- BaTb₂S₄ (space group Pnma, orthorhombic), F_{S}, 4c site (0.48, 0.25, 0.28), most favorable growth conditions for this defect: r2SCAN+rVV10 with HSE06 band edges defect formation energy at mid-gap -0.28 eV
- tetragonal BTO (space group P4mm, tetragonal), N_{O}, 2c site (0.5, 0, 0.52), most favorable growth conditions for this defect: r2SCAN with HSE06 band edges (remark: By its imaginary polar vibration the perfect crystal would distort at 0 K, and these numbers are for the undistorted form) defect formation energy at mid-gap 1.86 eV
- α-gallium(III) nitride, Ca_{Ga}-Li_{Ga} pair: DFT-r2SCAN (remark: the host may rearrange around Ca_Ga–Li_Ga(0)) charge-state transition level (-2/0) referenced to the VBM 0.69 eV
- α-Al2O3 (space group R-3c), Mg on Al's site: DFT-HSE06 charge-state transition level (0/+1) referenced to the VBM 0.28 eV, charge-state transition level (0/+1) under the CBM 7.82 eV, charge-state transition level (-1/0) referenced to the VBM 0.69 eV, charge-state transition level (-1/0) under the CBM 7.42 eV [lab value: Al2O3 (sapphire, R-3c): defect level above the valence band 0.7 eV (single crystal, for Mg, 220 to 300 K, acceptor, thermal energy to free trapped hole, compensated crystals after UV excitation, thermal recombination kinetics)]
- Pu₃Si₂ (space group P2₁/c, monoclinic), (101̄) face, top layer Pu, then Pu and 2 Si: DFT-r2SCAN sphere-integrated magnetic moment of the topmost plutonium atoms 5.07 Bohr magnetons
- Mo₀.₅Mn₀.₅B (space group Cmcm, orthorhombic), configurationally random alloy: DFT-r2SCAN average sphere-integrated spin moment magnitude per Mn atom 2.70 Bohr magnetons
- Cu2CdSnSe2S2 (space group Fmm2), Mg on Cu's site, in the growth that favours it most: r2SCAN with HSE06 band edges defect formation energy at mid-gap 0.40 eV
- Mg₂Ni₃Rh (space group R3̄m, rhombohedral), (101̄1) face, top layer half a layer of Ni, then Mg: DFT-r2SCAN mean in-plane tensile surface stress 1.5 N/m
- BiScS₂ (space group R3̄m, rhombohedral): DFT-r2SCAN computed band gap in the presence of spin-orbit coupling 0.00 eV
- DyMoO4Cl (space group C2/m), Mn on Mo's site, in the growth that favours it most: r2SCAN with HSE06 band edges (remark: further charges may be stable) defect formation energy at mid-gap 2.85 eV
- CuCdAlTe₃ (space group Cm, monoclinic), Si_{Al}, in the growth regime where the defect forms most readily: r2SCAN+rVV10 with HSE06 band edges (remark: further charges may be stable) defect formation energy at mid-gap 0.97 eV
- Zr6FeAl2 (space group P-62m), (0001) surface, ending in half a plane of Zr3Fe over Zr3Al2: DFT-r2SCAN change in distance of the outermost Zr atoms from the slab midplane on relaxation -0.20 angstrom, change in distance of the outermost Fe atoms from the slab midplane on relaxation -0.08 angstrom